First-principles data

* In7N3Sb4 (R3): r2SCAN meta-GGA lowest q = 0 optical phonon frequency ν_opt (minus sign if imaginary) 47.42 cm^-1
* Cs2SnCl5Br (I4mm): r2SCAN meta-GGA (remark: doubtful) harmonic mean of the directional hole effective masses 1.507 m_0
* MgLaCd2 (Fm-3m): MS-B86bl formation energy from the elements -0.4 eV atom⁻¹
* IrPd (P4/mmm): DFT (PBEsol) bulk modulus B0 293 GPa